DFT results

La2Zn3AlGe4 (P-4m2) by r2SCAN => Bader partial charge averaged over La sites 1.52 e, Bader partial charge averaged over Zn sites 0.04 e, Bader partial charge averaged over Al sites 1.19 e, Bader partial charge averaged over Ge sites -1.09 e
TiCuGaAl (Pmmm) by r2SCAN => Bader partial charge averaged over Ti sites 1.16 e, Bader partial charge averaged over Cu sites -0.85 e, Bader partial charge averaged over Ga sites -0.87 e, Bader partial charge averaged over Al sites 0.57 e
KHgSbSe3 (P2_1/m, #11) by r2SCAN+rVV10 => Bader partial charge averaged over K sites 0.82 e, Bader partial charge averaged over Hg sites 0.33 e, Bader partial charge averaged over Sb sites 1.05 e, Bader partial charge averaged over Se sites -0.73 e
AuTeCl8 (P-1, #2) by r2SCAN+rVV10 => Bader partial charge averaged over Au sites 0.83 e, Bader partial charge averaged over Te sites 1.87 e, Bader partial charge averaged over Cl sites -0.34 e